Within r2SCAN with spin–orbit coupling, C12H19N3O5 (C2) is found to have an energy separation of the spin-split valence bands of 0.00 meV and a SOC-induced conduction-band spin splitting of 0.00 meV.

Within DFT (r2SCAN), Rh7Si6Ti4 (Im-3m) is found to have an elastic constant C11 of 332 GPa, an elastic constant C12 of 145 GPa and an elastic constant C44 of 103 GPa.